First-principles data

rhombohedral CoGeTe3 (No. 148); r2SCAN+rVV10; bulk over shear modulus: 1.82; longitudinal sound speed: 3.12 km/s; transverse sound speed: 1.76 km/s; mean sound speed: 1.95 km/s; Debye temperature: 197 K; minimum lattice thermal conductivity: 0.42 W/(m K)
monoclinic Ge(BF4)2 (No. 5); r2SCAN+rVV10; bulk over shear modulus: 1.73; longitudinal sound speed: 3.83 km/s; transverse sound speed: 2.19 km/s; mean sound speed: 2.43 km/s; Debye temperature: 320 K; minimum lattice thermal conductivity: 0.89 W/(m K)